Simulation summary

Calculations on the reaction Al(OiPr)3* → Al vacancy + Al(OiPr)3(g) at a top Al atom (originally bonded to 3 O and 3 F) on fluorinated α-Al₂O₃(0001) with 15.3×10¹⁴ F/cm² (surface area of 1.37 nm² per cell) with rev-vdW-DF2//r2SCAN+rVV10 (remark: not checked against measurements; a state may be metastable) yield an energy to desorb the etch product of 2.68 eV.
With RPBE//r2SCAN+rVV10, we obtain for the reaction Sn(SCH3)2* + 2 F* → Sn vacancy + SnF2(SCH3)2(g) at a top Sn atom (originally bonded to 5 O and 1 F) on fluorinated rutile SnO2(110), with 9.3 F per nm² (1.29 nm² cell) (remark: not checked against measurements; a state may be metastable; sensitive to the slab's thickness) an energy to desorb the etch product of 0.89 eV.
Calculations on the reaction Hf(OCH3)* + 3 F* → HfF3(OCH3)(g) at the added Hf atom (originally bonded to 6 F) on (100) HfF₄ with one additional HfF₄ unit (surface area of 1.52 nm² per cell) with r2SCAN+rVV10 (remark: not checked against measurements) yield an energy to desorb the etch product of 2.51 eV.
With RPBE//r2SCAN+rVV10, we obtain for the reaction Hf(acac)4* → Hf vacancy + Hf(acac)4(g) at a top Hf atom (originally bonded to 6 F) on amorphous HfOF2 (1.39 nm² cell) (remark: not checked against measurements; a state may be metastable; crowded by its periodic images; one site of one small amorphous model) an energy to desorb the etch product of -2.57 eV.
With rev-vdW-DF2//r2SCAN+rVV10, we obtain for the reaction CuCl2(NH3)* + 2 H* (on O) → Cu vacancy holding 2 H + CuCl2(NH3)(g) at a top Cu atom (originally bonded to 3 O) on bare (111) facet of CuO (surface area of 1.39 nm² per cell) (remark: not checked against measurements; a state may be metastable; another spin state is close in energy; its electronic state is in doubt; r2SCAN+rVV10 distorts this crystal's cell) an energy to desorb the etch product of 2.55 eV.
With rev-vdW-DF2//r2SCAN+rVV10, we obtain for the reaction Cu* + Br* → Cu vacancy + CuBr(g) at a top Cu atom (originally bonded to 3 Br) on (110) surface of CuBr (surface area of 1.78 nm² per cell) (remark: not checked against measurements; the whole slab distorted, so it may not be the real surface) an energy to desorb the etch product of 2.49 eV.
Calculations on the reaction ScBr* + 2 F* → Sc vacancy + ScF2Br(g) at a top Sc atom (originally bonded to 6 F) on ScF3(100) at its sixfold site (1.62 nm² cell) with ωB97M-V//r2SCAN+rVV10 (remark: not checked against measurements; includes a rearrangement of the surface; the vacancy's form may be peculiar to r2SCAN+rVV10) yield an energy to desorb the etch product of 4.75 eV.
With ωB97M-V//r2SCAN+rVV10, we obtain for the reaction Pb(HCOO)2* → Pb vacancy + Pb(HCOO)2(g) at a top Pb atom (originally bonded to 7 F) on β-PbF₂(111) surface (surface area of 1.35 nm² per cell) (remark: not checked against measurements; may include a rearrangement of the surface; the vacancy's form may be peculiar to r2SCAN+rVV10) an energy to desorb the etch product of 2.70 eV.
With rev-vdW-DF2//r2SCAN+rVV10, we obtain for the reaction CaCl2(TMEDA)* + 2 H* (on O) → Ca vacancy holding 2 H + CaCl2(TMEDA)(g) (TMEDA = tetramethylethylenediamine) at a top Ca atom (originally bonded to 5 O) on bare (100) facet of CaO (surface area of 1.37 nm² per cell) (remark: not checked against measurements; a state may be metastable) an energy to desorb the etch product of 2.90 eV.
With rev-vdW-DF2//r2SCAN+rVV10, we obtain for the reaction Al(THF)* + 3 F* → Al vacancy + AlF3(THF)(g) at a top Al atom (originally bonded to 6 F) on α-AlF3(01-12) at its sixfold site (1.92 nm² cell) (remark: not checked against measurements; a state may be metastable) an energy to desorb the etch product of 4.81 eV.
With rev-vdW-DF2//r2SCAN+rVV10, we obtain for the reaction HfBr3* + F* → Hf vacancy + HfFBr3(g) at a top Hf atom (originally bonded to 6 F; already out on the surface, 6.3 Å from its lattice site) on F-covered monoclinic HfO₂(-111), 18.3 F atoms/nm² (reconstructed surface, 1.31 nm² cell) (remark: not checked against measurements; the surface has many rebuilt forms, and lower ones may exist; the surface is metastable, as it has a lower form) an energy to desorb the etch product of 2.09 eV.
With RPBE//r2SCAN+rVV10, we obtain for the reaction Zr(NH2)3* + F* → ZrF(NH2)3(g) at the added Zr atom (originally bonded to 6 F) on β-ZrF4(100) with one added ZrF4 unit (1.54 nm² cell) (remark: not checked against measurements; a state may be metastable) an energy to desorb the etch product of 0.96 eV.
Calculations on the reaction Mn(PEt3)* + 2 Cl* → Mn vacancy + MnCl2(PEt3)(g) at a top Mn atom (originally bonded to 5 Cl) on MnCl2(10-14) (1.58 nm² cell) with r2SCAN+rVV10 (remark: not checked against measurements) yield an energy to desorb the etch product of 2.99 eV.
Calculations on the reaction Mg(OH)2* → Mg vacancy + Mg(OH)2(g) at a top Mg atom (originally bonded to 5 F) on (110) surface of MgF₂ (surface area of 1.58 nm² per cell) with r2SCAN+rVV10 (remark: not checked against measurements) yield an energy to desorb the etch product of 6.37 eV.
Calculations on the reaction Ga(OCH3)3* → Ga vacancy + Ga(OCH3)3(g) at a top Ga atom (originally bonded to 6 F) on GaF₃ (01-12) facet at its site of sixfold coordination (surface area of 2.01 nm² per cell) with ωB97M-V//r2SCAN+rVV10 (remark: not checked against measurements; a state may be metastable) yield an energy to desorb the etch product of 5.23 eV.
Calculations on the reaction ZrH3* + F* → Zr vacancy + ZrH3F(g) at a top Zr atom (originally bonded to 6 F) on β-ZrF₄(-111) surface (surface area of 1.80 nm² per cell) with HSE06-D3(BJ)//r2SCAN+rVV10 (remark: not checked against measurements) yield an energy to desorb the etch product of 3.37 eV.
With rev-vdW-DF2//r2SCAN+rVV10, we obtain for the reaction YCl3(CH3CN)2* + 3 H* (on O) → Y vacancy holding 3 H + YCl3(CH3CN)2(g) at a top Y atom (originally bonded to 5 O) on clean Y₂O₃(111) surface of the bixbyite phase (surface area of 1.94 nm² per cell) (remark: not checked against measurements; a state may be metastable) an energy to desorb the etch product of 5.34 eV.
With rev-vdW-DF2//r2SCAN+rVV10, we obtain for the reaction Zn(hfac)2* → Zn vacancy + Zn(hfac)2(g) at a top Zn atom (originally bonded to 5 F) on (101) surface of ZnF₂ (surface area of 1.32 nm² per cell) (remark: not checked against measurements; a state may be metastable; a structure isn't fully relaxed) an energy to desorb the etch product of 2.47 eV.
Calculations on the reaction Cu(OCH3)* → Cu vacancy + Cu(OCH3)(g) at a top Cu atom (originally bonded to 3 Cl) on (110) surface of CuCl (surface area of 1.60 nm² per cell) with rev-vdW-DF2//r2SCAN+rVV10 (remark: not checked against measurements; the whole slab distorted, so it may not be the real surface) yield an energy to desorb the etch product of 2.89 eV.